DFT results

We ran r2SCAN ΔSCF on r2SCAN+rVV10 geometries on a surface Mo atom (bonded to 10 Mo, and to Mo of the adsorbate; level with the adsorbate-free surface's top heavy atom) beside reacted Mo(NtBu)2(NMe2)2 (split into C10H24MoN3 (on Mo) and C2H6N (on Mo)) on adsorbate-free Mo(110) (adsorbed at a surface density of 0.65 × 10¹⁴ per cm²) (remark: its lab check passed, but had no case like this; other products may be lower) and found that its core-level Mo 3d5/2 binding energy (from the Fermi level, calibrated to one measured line) is 227.73 eV, its core-level Mo 3d5/2 binding-energy shift (relative to the substrate's own line) is -0.17 eV, its initial-state part of the Mo 3d5/2 shift (relative to the substrate's own line) is -0.17 eV and its final-state (screening) part of the Mo 3d5/2 shift (relative to the substrate's own line) is 0.00 eV.